{"compound": "orthorhombic MnTaAsO₂", "space_group": "Cmcm, no. 63", "method": "TASK", "calculated excess of the least direct gap over the band gap in TASK [eV]": 0.00}
{"compound": "ZnGeAs2", "space_group": "P-4m2", "method": "TASK", "calculated excess of the least direct gap over the band gap in TASK [eV]": 0.02}
{"compound": "orthorhombic Li₅InS₄", "space_group": "I222, no. 23", "method": "TASK", "calculated excess of the least direct gap over the band gap in TASK [eV]": 0.00}
{"compound": "cubic double perovskite BYNO", "method": "TASK", "calculated excess of the least direct gap over the band gap in TASK [eV]": 0.00}
{"compound": "triclinic Ag₆Al₂Si₂O₉", "space_group": "P-1, no. 2", "method": "TASK", "calculated excess of the least direct gap over the band gap in TASK [eV]": 0.03}
{"compound": "Ca3BeTiN4", "space_group": "C2", "method": "TASK", "calculated excess of the least direct gap over the band gap in TASK [eV]": 0.11}
{"compound": "rhombohedral tricalcium uranate", "space_group": "R-3, no. 148", "method": "TASK", "calculated excess of the least direct gap over the band gap in TASK [eV]": 0.00}
{"compound": "monoclinic LiGa₂BrCl₆", "space_group": "Cc, no. 9", "method": "TASK", "calculated excess of the least direct gap over the band gap in TASK [eV]": 0.01}
{"compound": "rock-salt ScN", "space_group": "Fm-3m", "method": "TASK", "calculated excess of the least direct gap over the band gap in TASK [eV]": 1.00}
{"compound": "tetragonal AgInSnS₄", "space_group": "I-4, no. 82", "method": "TASK", "calculated excess of the least direct gap over the band gap in TASK [eV]": 0.00}
{"compound": "triclinic Na₂BF₃(BF₄)₂", "space_group": "P1, no. 1", "method": "TASK", "calculated excess of the least direct gap over the band gap in TASK [eV]": 0.03}
{"compound": "monoclinic AgHgAsSe₃", "space_group": "Cc, no. 9", "method": "TASK", "calculated excess of the least direct gap over the band gap in TASK [eV]": 0.11}
{"compound": "Li5AlS4", "space_group": "P21/m", "method": "TASK", "calculated excess of the least direct gap over the band gap in TASK [eV]": 0.14}
{"compound": "Rb3Sb7", "space_group": "P63mc", "method": "TASK", "calculated excess of the least direct gap over the band gap in TASK [eV]": 0.00}
{"compound": "monoclinic LiCuNbBr₇", "space_group": "C2/m, no. 12", "method": "TASK", "calculated excess of the least direct gap over the band gap in TASK [eV]": 0.04}
{"compound": "orthorhombic LiAuB₂S₅", "space_group": "C222₁, no. 20", "method": "TASK", "calculated excess of the least direct gap over the band gap in TASK [eV]": 0.02}